| Compound | Space group | Method | Remark | CBM effective mass [m0] |
|---|---|---|---|---|
| KMg4PAs2 | P4/mmm | optPBE-vdW | - | 0.41 |
| In5AlP6 | P-4m2 | r²SCAN | - | 0.11 |
| Au2CdSiTe4 | I-42m | HSE06 | - | 0.04 |
| Mg3Zn5S5Te3 | P3m1 | PBEsol | - | 0.18 |
| SrGeTe2 | R-3m | TASK | - | 0.28 |
| Rb4HICl2 | Cmmm | r²SCAN | doubtful | 0.85 |
| Rb2Na2HfTe4 | C222 | PBEsol | - | 1.09 |
| CdMg2S2Se | Imm2 | r²SCAN+D4 | - | 0.23 |
| In2Al4AsPSb4 | Cm | HISS+SOC | - | 0.16 |
| AgAsO3 | C2/m | PBEsol | doubtful: the gap is so narrow that the bands may be inverted | 0.23 |
| ZnCdBr4 | P2221 | PBEsol | - | 0.35 |
| B2PN | P-4m2 | AM05 | - | 0.27 |
| Na2SiGeH6 | Pm | mBJ | - | 0.60 |
| Cs2AlF5 (dicesium pentafluoroaluminate) | P4/mmm | MS0 | - | 0.67 |
| Zn3SSeTe | Imm2 | LDA | - | 0.11 |
| BeHg3S4 | P-43m | PBEsol | - | 0.08 |
| VPtGa | F-43m | PBEsol | doubtful: the gap is so narrow that the bands may be inverted | 0.15 |
| MgHg3Se4 | P-43m | MGGAC | - | 0.11 |
| Sn2Ge3Se2TeS2 | Cm | PBEsol | - | 0.18 |
| BeCu2Br4 | I-42m | PBEsol | - | 0.25 |
| InAt3 | C2/m | BEEF-vdW | - | 0.22 |
| HfSn2S5Se | P3m1 | r²SCAN+D3(BJ) | - | 0.51 |
| LiScSe2 | P-3m1 | WC | - | 0.61 |
| NaBa2TaO5 | Immm | r²SCAN+D3(BJ)-ATM | - | 0.52 |
| LiYOS | P4/nmm | PBEsol | - | 0.43 |
| Cu2CdSiS2Te2 | C2 | LDA | - | 0.11 |
| GaAlB2N4 | Pm | MS-PBEl | doubtful | 0.46 |
| CsRbH2Te2 | Pm | PBEsol | - | 0.44 |
| BeCd2ZnTe4 | R3m | SOGGA | - | 0.10 |
| Cu2B2S3Se | C2 | TASK | - | 0.42 |
| Sn6S3Te2Se | Cm | BLYP | doubtful: it relaxed to a cell whose proportions differ from the given one's by over 8% | 0.24 |
| MgPbSn2Te4 | P2/m | AK13 | doubtful | 0.26 |